When indium incorporated on the manganese sublattice in Y2MnSe4 in I41/amd, no. 141 (1/4 substitution) is calculated with DFT (PBEsol), the substitution energy is -0.19 eV. When CoPtCu2 in P4mm, no. 99 is calculated with DFT (LDA), the magnetic moment per atom is 0.44 μ_B/atom. When NiAs-type NbS is calculated with DFT (r2SCAN), the formation energy per atom is -1.09 eV atom⁻¹. When selenium incorporated on the silicon sublattice in 1T-SiTe2 (11.1% Se doping) is calculated with r2SCAN+D3(BJ), the unit cell dimension a is 3.807 Å, the cell parameter along the c axis is 6.710 Å, the mean dopant-site bond length (CN = 6) is 2.846 Å and the volume change per atom is 1.056 %. When chlorine incorporated on the nitrogen sublattice (site 1 of 5) in TaW3MoN5 in P3m1, no. 156 (1/20 substitution) is calculated with WC, the density of states N(E) averaged over approximately EF ± 0.4 eV is 0.452 states/eV per atom. When ZrSnS2Se2 in C2/m, no. 12 is calculated with optB88-vdW, the calculated E_gap is 0.00 eV. We ran PET-OMat-S (machine-learned potential) on lutetium incorporated on the manganese sublattice in full-Heusler Co2MnGa (1/8 substitution) and found that its substitution energy is 0.35 eV. We ran DFT (r2SCAN) on Fe substituting for Cu in MnCuGa in P63/mmc (1 in 12) (remark: doubtful: it includes the strain energy of another functional's geometry) and found that its substitution energy is 0.41 eV. When iron incorporated on the copper sublattice in CuAu-type CuInS2 (1/8 substitution) is calculated with DFT (r2SCAN), the substitution energy is 0.64 eV. When the (10-10) surface of Sc3Ir2Co in P-3m1 (3.9 Å film) is calculated with HISS, the density of states N(E) averaged over approximately EF ± 0.2 eV is 0.329 states/eV per atom, the degree of spin polarisation around EF is 12.04 % and the largest atomic spin magnetic moment is 1.759 μ_B. When As substituting for S in ZnGa2S4 in P-42m (1 in 16) is calculated with DFT (PBEsol), the substitution energy is 2.06 eV. We ran HSEsol on a neutral vacant tin site (next to 3 Au and 3 Cu) in AuCuIn2Sn4 in P3m1, no. 156 (supercell size: 32 atoms) and found that its density of states N(E) averaged over approximately EF ± 0.4 eV is 0.425 states/eV per atom. When ordered In0.8Al0.2P0.6Sb0.4 in I-4m2, no. 119 is calculated with DFT (r2SCAN), the cell volume per atom is 28.2 Å³/atom. When a (100) slab of MoCoNi2Si5 in Imm2, no. 44 (t_film = 7.6 Å) is calculated with MS1 (remark: doubtful: it includes the strain energy of another functional's geometry), the surface energy per unit area is 1.64 J m⁻². We ran r2SCAN+rVV10 on a neutral vacant aluminum site (site 1 of 2) in ordered AlTa0.5Nb0.5O4 in Cm, no. 8 (supercell size: 36 atoms) and found that its net magnetic moment of the simulation cell (spin only) is 3 μ_B and its largest atomic spin magnetic moment is 0.716 μ_B. When aluminum incorporated on the cadmium sublattice (site 2 of 3) in Cd3Zn3Se5Te in Cm, no. 8 (1/9 substitution) is calculated with PET-OMat-S+D3(BJ) (machine-learned potential), the substitution energy is -0.20 eV. We ran DFT (r2SCAN) on Ca6Si2SO in C2/m, no. 12 and found that its formation energy per atom is -1.36 eV atom⁻¹. When InGa5Sb3As3 in Pmm2, no. 25 is calculated with SCAN0 (remark: doubtful), the calculated E_gap is 0.36 eV. We ran MS-PBEl on a (101) slab of Ti3IrRh2 in P4/mmm, no. 123 (t_film = 8.4 Å) and found that its density of states N(E) averaged over approximately EF ± 0.2 eV is 0.584 states/eV per atom. When a (110) slab of CaAuIn2 in Cmcm, no. 63 (t_film = 8.4 Å) is calculated with hybrid DFT (HSE06) (remark: doubtful: it includes the strain energy of another functional's geometry), the surface energy per unit area is 0.89 J m⁻². When a (100) slab of Cd2ZnSeTe2 in Cmc21, no. 36 (t_film = 19.8 Å) is calculated with r2SCAN+D3(BJ)-ATM, the surface energy per unit area is 0.36 J m⁻². We ran DFT (LDA) on a neutral vacant indium site (site 2 of 7) in ordered In0.875Ga0.125Te0.375Se0.625 in P3m1, no. 156 (48-atom supercell, elemental reference states) (remark: doubtful: it includes the strain energy of another functional's geometry) and found that its E_form is 1.88 eV. When a (100) film of NbPd (about 9 Å thick (on the ordered crystal's own axes)) is calculated with v2-sregTM, the E_vac − EF is 4.52 eV. We ran BEEF-vdW on LaScNi4 in P6/mmm, no. 191 and found that its density of states N(E) averaged over approximately EF ± 0.4 eV is 0.912 states/eV per atom, its degree of spin polarisation around EF is -2.17 % and its largest atomic spin magnetic moment is 0.058 μ_B.